DFT results

Ag3AsSe4 [No. 121] / DFT-r2SCAN / volumetric mass density: 5.67 g/cm³ / E_hull (compound itself excluded from the hull): 35 meV atom⁻¹ / E_coh: 2.80 eV atom⁻¹
EuBO3 [No. 11] / DFT-r2SCAN / volumetric mass density: 5.96 g/cm³ / E_hull (compound itself excluded from the hull): 51 meV atom⁻¹ / E_coh: 6.35 eV atom⁻¹